DFT results

Task: estimate the r2SCAN+rVV10 result for a C atom (bonded to 2 H, N and C) of intact adsorbed HNEtMe on pristine TiN (100) facet (adsorbed at a surface density of 0.86 × 10¹⁴ per cm²).
Answer: length of the shortest carbon–hydrogen bond 1.09 angstrom, C-H bond length (max) 1.10 angstrom, bond length d(C-N) 1.48 angstrom, bonded C–C distance 1.52 angstrom and height h above the top non-H atom of the adsorbate-free slab 3.0 angstrom